Calculated properties

compound & space group & system & functional & remark & result \\
\hline
In$_2$CTe & R3m & - & PET-MAD-S 1.6 (machine-learned potential) & - & formation energy 0.34 eV/atom \\
δ1-MoN & - & (11$\bar{2}$0)-oriented surface, 7.1 Å slab & r²SCAN & doubtful: it includes the strain energy of another functional's geometry & surface energy 2.11 J/m2 \\
ScTiH$_4$ & R$\bar{3}$m & titanium-site niobium, 1 out of 4 & TPSS & - & density of states within about 0.4 eV of the Fermi level 0.309 states/eV per atom \\
Cd$_2$SnO$_4$ & Pbam & (010)-oriented surface, 10.0 Å slab & GGA-PBEsol & - & computed smallest direct gap 0.680 eV \\